formula  symmetry  system  functional  result
YLi₃As₂  -  (101̄0) surface slab, thickness ≈ 11 Å, indices referred to the ordered cell  HLE16  theoretical band gap 0.70 eV
Heusler Ga₂RhLi  -  neutral Li-on-Rh antisite, 64-atom host supercell  r2SCAN  mean outward shift of the defect site's first shell of neighbours 0.024 Å; largest shift of a host atom 0.037 Å
Ni₅Pt₃Ge₃Si₅  Cm  Ag at the Ni position (next to 3 Ge, 3 Ni, 1 Pt and 3 Si), substitution level 1/10  r2SCAN  lattice constant a 10.71 Å; lattice constant b 7.053 Å; lattice constant c 7.997 Å; mean distance from the doped site to its 10 nearest neighbours 2.659 Å; change in volume per atom 2.502 %
A15 Nb₃Ge  Pm3̄n  Na at the Nb position, substitution level 1/24  r2SCAN  density of states within about 0.4 eV of the Fermi level 0.874 states/eV per atom
lithium niobite (NbLiO₂)  -  Ir at the Li position, x_Ir = 12.5%  HSE06  theoretical widest gap near the Fermi level 2.166 eV; theoretical gap between filled and empty levels 2.166 eV; net spin moment of the cell 2 μB; largest spin moment on one atom 1.515 μB
CuCo₂Ti₃  -  (110) surface slab, ca. 8 Å thick, outermost cobalt exchanged for iridium  LDA  net moment 0.00 μB per atom
RhSrAs  P2₁3  -  r2SCAN+SOC  density of states within about 0.4 eV of the Fermi level 0.309 states/eV per atom
Fe₄ScAs₂  P4₂/mnm  (100) slab, film thickness 6.9 Å  r2SCAN  density of states within about 0.2 eV of the Fermi level 0.523 states/eV per atom; spin polarisation near the Fermi level -29.98 %; largest spin moment on one atom 3.036 μB